Computed values

Formula & Symmetry & System & Method & Remark & Formation enthalpy [eV] \\
\hline
K2NaTiOF5 & I4mm & neutral sodium-on-potassium antisite defect, 30-atom supercell, elemental reference states & AM05 & doubtful: it includes the strain energy of another functional's geometry & 0.59 \\
Ru-Rh-Co-Al compound Ru2Rh3CoAl6 & I4/mmm & neutral ruthenium-on-aluminum antisite defect (next to 4 Rh and 4 Ru), 24-atom supercell, elemental reference states & PET-OMat-S (machine-learned potential) & - & 3.07 \\